Computed values

Task: estimate the HSE06 ΔSCF on r2SCAN geometries result for S_N in β-Si3N4 (charge +1, on the N site with 3 Si at 1.73 Å, atom: N with 3 Si at 1.69 to 1.74 Å, 2.9 Å from the defect) (remark: such values missed their lab check).
Answer: N 1s core-level shift relative to the same site in the perfect crystal 0.66 eV and N 1s core-level binding energy shift relative to the average over N sites in the perfect crystal 0.76 eV

Q: What does r2SCAN ΔSCF on r2SCAN+rVV10 geometries give for an N atom (in C6H16NSi; bonded to 2 C and Si; accepting an H bond from O) of the adsorbed product of the step O-H* + SiMe3(NEt2) → O-SiMe2(NEt2)* + CH4 on α-cristobalite SiO2(101) with 4.9 single silanols per nm² (coverage 0.61 per nm²) (remark: not checked against measurements; the product may have lower forms)?
A: The core-level N 1s binding-energy shift (relative to N bonded to 2 C and Si in gaseous SiMe3(NEt2)) is 0.82 eV, the initial-state part of the N 1s shift (relative to N bonded to 2 C and Si in gaseous SiMe3(NEt2)) is 1.52 eV and the final-state (screening) part of the N 1s shift (relative to N bonded to 2 C and Si in gaseous SiMe3(NEt2)) is -0.70 eV.

Task: estimate the HSE06 ΔSCF on r2SCAN geometries result for the N_i–N_i center in diamond cubic Si (charge 0, atom: N with 3 Si at 1.73 to 1.76 Å, part of the defect) (remark: such values missed their lab check; one k-point can split like atoms by about 0.3 eV).
Answer: N 1s core-level shift with respect to N_Si in the -1 charge state -0.14 eV

Task: estimate the HSE06 ΔSCF result for an N atom (bonded to 3 Si at 1.70 to 1.71 Å; 3.3 Å from the defect's centre; 5.6 Å into the amorphous Si3N4 from the interface) at a Si dangling bond (backed by three N) (charge -1; 6.9 Å into the amorphous Si3N4 from the interface) in a stack of SiO2 on Si3N4 (remark: atoms' shifts narrowly missed their lab check; one small model of the interface).
Answer: N 1s chemical shift relative to the same atom in the absence of the defect -0.64 eV

Task: estimate the PBEsol ΔSCF on r2SCAN+rVV10 geometries result for an N atom (bonded to 2 H and C, and to Hf of the surface) of intact adsorbed BuNH2 on amorphous HfO2 with 6.7 OH per nm² (coverage 0.84 per nm²) (remark: not checked against measurements; one small patch, and a learned potential made the glass).
Answer: core-level N 1s binding-energy shift (relative to N bonded to 2 H and C in gaseous BuNH2) -0.34 eV

Q: What does r2SCAN ΔSCF on HSE06 geometries give for an N atom (bonded to 3 Si at 1.76 to 1.82 Å; 3.3 Å from the defect's centre; 1.5 Å into the amorphous Si3N4 from the interface at the N face (000-1) of Al0.25Ga0.75N) at an N vacancy (charge +1; 1.4 Å into the amorphous Si3N4 from the interface at the N face (000-1) of Al0.25Ga0.75N) in a stack of Si3N4 on the polar faces of Al0.25Ga0.75N (remark: atoms' shifts narrowly missed their lab check; one small model of the interface; atoms move off their sites)?
A: The N 1s chemical shift relative to the same atom in the absence of the defect is 0.13 eV.

Task: estimate the r2SCAN ΔSCF on r2SCAN+rVV10 geometries result for an N atom (bonded to 4 Mo of the surface) of adsorbed atomic N on Mo(110), with half a layer of O in threefold hollows (2×1) (coverage 0.89 per nm²) (remark: not checked against measurements).
Answer: work-function-corrected N 1s binding energy shift vs. N with 3 bonded H neighbours in NH3 vapour (Φ of the adsorbate-free surface added) -3.53 eV, initial-state N 1s binding energy shift (vs. N bound to 3 H in gaseous NH3, work function of the adsorbate-free surface added) 2.10 eV and final-state (FS) term of the N 1s CLS (ref. N bound to 3 H in NH3 gas, adsorbate-free surface WF added) -5.63 eV

Q: What does r2SCAN ΔSCF on r2SCAN+rVV10 geometries give for an N atom (bonded to 2 C and Hf, and to Ru of the surface; one of 3 alike) of intact adsorbed HfCp(NMe2)3 on bare Ru(0001) surface (coverage 0.99 per nm²) (remark: not checked against measurements)?
A: The work-function-corrected N 1s BE shift (adsorbate-free surface Φ added) relative to N coordinated to 2 C and one Hf in tris(dimethylamino)cyclopentadienylhafnium vapor is 1.07 eV, the initial-state part of the N 1s shift (relative to N bonded to 2 C and Hf in gaseous HfCp(NMe2)3, after adding the adsorbate-free surface's work function) is 3.33 eV and the final-state (screening) part of the N 1s shift (relative to N bonded to 2 C and Hf in gaseous HfCp(NMe2)3, after adding the adsorbate-free surface's work function) is -2.26 eV.

Q: What does HSE06 ΔSCF on r2SCAN+rVV10 geometries give for an N atom (in C2H6N; bonded to 2 C, and to Al of the surface) of reacted SiMe2(NMe2)2 (split into C4H12NSi (on Al and O) and C2H6N (on Al)) on bare α-Al2O3(0001) (coverage 0.73 per nm²) (remark: not checked against measurements; other products may be lower)?
A: The N 1s binding energy shift relative to N bonded to 2 C and one Si in gas-phase SiMe2(NMe2)2 is -1.67 eV.

Q: What does r2SCAN ΔSCF on r2SCAN+rVV10 geometries give for an N atom (in H7NSi3; bonded to 3 Si, and to Al of the surface) of reacted trisilylamine (split into H7NSi3 (on Al and Ni) and 2 × H (on Ni)) on bare (110) face of NiAl (coverage 1.08 per nm²) (remark: not checked against measurements; other products may be lower)?
A: The work-function-corrected N 1s binding energy shift vs. N with 3 bonded Si neighbours in SiH3(NSi2H6) vapour (Φ of the adsorbate-free surface added) is -1.31 eV, the initial-state N 1s binding energy shift (vs. N bound to 3 Si in gaseous SiH3(NSi2H6), work function of the adsorbate-free surface added) is 1.31 eV and the final-state (FS) term of the N 1s CLS (ref. N bound to 3 Si in SiH3(NSi2H6) gas, adsorbate-free surface WF added) is -2.62 eV.

Task: estimate the PBEsol ΔSCF on r2SCAN+rVV10 geometries result for an N atom (in C6H17N2OZr; bonded to 2 C and Zr, and to Ga of the surface) of the adsorbed product of the step O-Zr(NEtMe)3* + H2O → O-Zr(NEtMe)2(OH)* + HNEtMe (earlier: Zr(NEtMe)4 binds at O-H and loses NEtMe as HNEtMe) on InGaZnO4 (amorphous, 6.9 surface OH per nm²) (coverage 0.86 per nm²) (remark: not checked against measurements; one small patch, and a learned potential made the glass; the surface is metastable, as it has a lower form; the product may have lower forms).
Answer: N 1s binding energy minus that of N bonded to 2 C and Zr in gas-phase Zr(NEtMe)4 0.74 eV

Q: What does PBEsol ΔSCF on r2SCAN geometries give for Mg on Al's site next to a vacancy of N in wurtzite AlN (P63mc) (charge 0, atom: N with 3 Al at 1.84 to 1.85 Å and 1 Mg at 2.01 Å, 2.0 Å from the defect) (remark: such values missed their lab check)?
A: The N 1s binding energy shift with respect to the pristine bulk is -0.67 eV.